According to r2SCAN meta-GGA, As_S (5-fold site) in AuLaS₂ (space group Pbcm, No. 57) (1 of 16 replaced) has a cell spin magnetic moment of 1 μB and a maximum local spin moment of 0.263 μB.
At the HISS level, Ga_Si (3-fold site) in Ba₂Si (dibarium silicide) (space group P31m, No. 157) (1 of 9 replaced) shows a cell spin magnetic moment of 1 μB and a maximum local spin moment of 0.386 μB.
According to r2SCAN+rVV10, vanadium replacing Al in zinc-blende aluminum antimonide (1 of 16 replaced) has a cell spin magnetic moment of 2 μB and a maximum local spin moment of 2.165 μB.
At the r2SCAN+rVV10 level, V_As⁰ in B₂AsP (space group P4̄m2, No. 115) (periodic cell with 32 atoms) shows a cell spin magnetic moment of 1 μB and a maximum local spin moment of 0.108 μB.
According to HSE06+D3(BJ), Pb substituting for V in VCl2I (space group Amm2) (1 in 8) has a cell spin magnetic moment of 13 μB and a maximum local spin moment of 1.877 μB.
According to DFT (PBEsol), Be_Si in Ba₃SiO₅ (tribarium silicate) (space group I4/mcm, No. 140) (1 of 4 replaced) has a cell spin magnetic moment of 2 μB and a maximum local spin moment of 0.253 μB.
At the r2SCAN meta-GGA level, Ta_In in CuInTe₂ (copper indium telluride) (space group I4̄2d, No. 122) (1 of 8 replaced) shows a cell spin magnetic moment of 2 μB and a maximum local spin moment of 1.265 μB.
At the DFT-LDA level, Mo substituting for Ga in Ga2Te5 (space group I4/m) (1 in 8) shows a cell spin magnetic moment of 0.997 μB and a maximum local spin moment of 0.668 μB.
At the r2SCAN meta-GGA level, V_Cs⁰ in MnNaCs₂H₆ (space group P3̄m1, No. 164) (periodic cell with 30 atoms) shows a cell spin magnetic moment of 7 μB and a maximum local spin moment of 2.024 μB.
According to r2SCAN meta-GGA, Rh_Be in B3 beryllium telluride (1 of 27 replaced) has a cell spin magnetic moment of 3 μB and a maximum local spin moment of 1.482 μB.
According to r2SCAN+D3(BJ), Ir_Cu in CuC₂N₃ (copper(I) dicyanamide) (space group Cmcm, No. 63) (1 of 6 replaced) has a cell spin magnetic moment of 2 μB.
At the rVV10 level, Pb substituting for Ag in CaAgSeCl (space group R-3m) (1 in 8) (remark: doubtful: the moment doesn't fit the electron count, so bands are partly filled on this k-mesh) shows a cell spin magnetic moment of 0.678 μB and a maximum local spin moment of 0.049 μB.
According to r2SCAN meta-GGA, As_Al⁰ (site 1 of 3) in Al₃Ga₄AsSb₆ (space group P1, No. 1) (periodic cell with 42 atoms) (remark: doubtful) has a cell spin magnetic moment of 0.222 μB and a maximum local spin moment of 0.029 μB.
At the DFT (PBEsol) level, a neutral Se vacancy in a sheet of Hf3S2SeTe3 (36-atom cell) (remark: doubtful) shows a cell spin magnetic moment of 0.488 μB and a maximum local spin moment of 0.027 μB.
According to r2SCAN+rVV10, Fe_In (site 3 of 3) in In₆NPAs₄ (space group C2, No. 5) (1 of 24 replaced) (remark: doubtful: the moment doesn't fit the electron count, so bands are partly filled on this k-mesh) has a cell spin magnetic moment of 4.75 μB and a maximum local spin moment of 3.467 μB.
At the DFT (PBEsol) level, Ta substituting for Ga in chalcopyrite CuGaSe2 (space group I-42d) (1 in 10) shows a cell spin magnetic moment of 1.926 μB and a maximum local spin moment of 0.913 μB.
According to DFT (PBEsol), Cu_Ni in Mn₃Ni₂O₈ (space group C2/m, No. 12) (1 of 8 replaced) has a cell spin magnetic moment of 21 μB and a maximum local spin moment of 2.406 μB.
According to DFT (PBEsol), Zn_Hf⁰ in HfZnMgO₄ (space group Imma, No. 74) (periodic cell with 28 atoms) has a cell spin magnetic moment of 2 μB and a maximum local spin moment of 0.250 μB.
At the DFT (PBEsol) level, Nb_Sn in LiNbO3-type zinc metastannate (doped with 25% niobium) (remark: doubtful) shows a cell spin magnetic moment of 0.112 μB and a maximum local spin moment of 0.046 μB.
According to r2SCAN meta-GGA, a neutral Si vacancy in Ge7Si (space group Pm) (32-atom cell) (remark: doubtful: the moment doesn't fit the electron count, so bands are partly filled on this k-mesh) has a cell spin magnetic moment of 0.518 μB and a maximum local spin moment of 0.129 μB.
At the DFT (PBEsol) level, a neutral N vacancy (site 4 of 5) in In2Al3N5 (space group R3m) (40-atom cell) (remark: doubtful) shows a cell spin magnetic moment of 0.499 μB and a maximum local spin moment of 0.021 μB.
At the r2SCAN meta-GGA level, Au substituting for Hg (site 2 of 2) in CdHgTe2 (space group P3m1) (1 in 8) (remark: doubtful) shows a cell spin magnetic moment of 0.434 μB and a maximum local spin moment of 0.053 μB.
According to r2SCAN+rVV10, Ru_Zr in pyrochlore lanthanum zirconate (1 of 8 replaced) has a cell spin magnetic moment of 2 μB and a maximum local spin moment of 1.377 μB.
At the DFT (PBEsol) level, Sb_Te (4-fold site) in AlCsTe₂ (space group C2, No. 5) (1 of 16 replaced) shows a cell spin magnetic moment of 1 μB and a maximum local spin moment of 0.319 μB.
At the AM05 level, Cu_Ru (8-fold site) in Al₄CoRhRu₂ (space group R3m, No. 160) (1 of 8 replaced) (remark: doubtful) shows a cell spin magnetic moment of 0.169 μB.
At the MS2 level, V_F⁰ (2-fold site) in TlMgCsF₄ (space group I4mm, No. 107) (periodic cell with 35 atoms) shows a cell spin magnetic moment of 1 μB and a maximum local spin moment of 0.049 μB.
According to DFT (PBEsol), Sc_Ca in α-PbO2-type calcium chloride (1 of 8 replaced) has a cell spin magnetic moment of 1 μB and a maximum local spin moment of 0.653 μB.
According to optB88-vdW, Nb_Ge in thortveitite-type scandium pyrogermanate (1 of 6 replaced) has a cell spin magnetic moment of 1 μB and a maximum local spin moment of 0.541 μB.
According to MS1, Hᵢ⁰ in CrI₃ (chromium triiodide) (space group P3̄1m, No. 162) (periodic cell with 24 atoms) has a cell spin magnetic moment of 19 μB and a maximum local spin moment of 3.274 μB.
According to DFT (PBEsol), Cr_Mn (next to 4 Br and 2 S) in MnSbS₂Br (space group C2/m, No. 12) (doped with 25% chromium) (remark: doubtful: the moment doesn't fit the electron count, so bands are partly filled on this k-mesh) has a cell spin magnetic moment of 18.77 μB and a maximum local spin moment of 4.296 μB.
At the DFT (PBEsol) level, Sr_Nb in InNbO₄ (indium niobate) (space group P2/c, No. 13) (1 of 4 replaced) shows a cell spin magnetic moment of 3 μB and a maximum local spin moment of 0.430 μB.
According to r2SCAN+D3(BJ), Pb_In (site 1 of 4) in Ga₄In₄Se₇Te (space group Pm, No. 6) (1 of 8 replaced) (remark: doubtful) has a cell spin magnetic moment of 0.185 μB and a maximum local spin moment of 0.033 μB.